Computed values

When solid Nb(C9H20N3)(NMe2)4 (C9H20N3 has SMILES CCN=C([N-]C(C)(C)C)N(C)C) (molecular crystal, space group P21/c, 4 formula units per primitive cell, hypothetical packing copied from the Ta analogue) is calculated with rev-vdW-DF2, the mean Nb-N bond length is 2.128 angstrom, the minimum intermolecular H–H distance is 2.17 angstrom, the shortest intermolecular C···H distance is 2.84 angstrom and the minimum intermolecular C–C distance is 3.52 angstrom.